Relaxed structures from a DFT study of the gas-phase insertion Ti(CH3)2Cp2 + SiCl2 → Ti(SiCl2CH3)(CH3)Cp2

They can include metastable forms and fragments. Learned potentials proposed many of the starting structures.

A free molecule (12 C, 2 Cl, 16 H, 1 Si and 1 Ti atoms, singlet), relaxed in ωB97X-D3(BJ):
32
pbc="F F F"
Ti -0.246 0.238 -0.417
C -1.397 -1.433 0.195
H -0.965 -2.44 0.234
H -1.894 -1.339 -0.806
H -2.183 -1.347 0.954
C 1.228 -2.046 2.242
H 1.475 -2.084 3.314
H 2.153 -2.221 1.675
H 0.517 -2.857 2.025
Si 0.464 -0.376 1.875
Cl 1.929 0.962 2.622
Cl -1.026 -0.264 3.351
C -2.178 1.519 -0.883
H -2.958 1.121 -1.533
C -2.09 1.344 0.517
H -2.796 0.812 1.149
C -0.905 1.987 0.972
H -0.6 2.116 2.007
C -0.266 2.554 -0.162
H 0.668 3.115 -0.144
C -1.055 2.271 -1.304
H -0.834 2.572 -2.327
C 0.893 0.251 -2.472
H 0.541 0.848 -3.312
C 1.782 0.677 -1.451
H 2.236 1.663 -1.365
C 1.993 -0.411 -0.564
H 2.685 -0.416 0.275
C 1.232 -1.511 -1.05
H 1.171 -2.493 -0.589
C 0.56 -1.101 -2.221
H -0.131 -1.709 -2.806

The reactants' complex (12 C, 2 Cl, 16 H, 1 Si and 1 Ti atoms, singlet), relaxed in ωB97X-D3(BJ):
32
pbc="F F F"
Ti 0.214 -0.006 -0.242
C -0.222 0.804 1.927
H -0.036 1.823 1.582
H 0.665 0.219 2.185
H -1.054 0.263 1.44
C 2.249 0.631 -0.075
H 2.857 0.326 -0.942
H 2.707 0.198 0.827
H 2.3 1.726 0.006
C 0.424 1.481 -2.066
H 1.393 1.642 -2.534
C -0.118 2.232 -0.994
H 0.374 3.059 -0.484
C -1.394 1.709 -0.684
H -2.058 2.048 0.112
C -1.632 0.611 -1.54
H -2.532 -0.002 -1.542
C -0.511 0.478 -2.406
H -0.397 -0.257 -3.201
C 0.531 -2.001 1.021
H 0.746 -1.973 2.089
C 1.464 -2.003 -0.034
H 2.547 -1.989 0.063
C 0.741 -2.028 -1.255
H 1.178 -2.04 -2.253
C -0.641 -2.098 -0.94
H -1.458 -2.152 -1.658
C -0.775 -2.048 0.46
H -1.703 -2.043 1.033
Cl -3.071 1.537 2.624
Si -1.223 1.001 3.665
Cl -1.565 -1.15 3.814
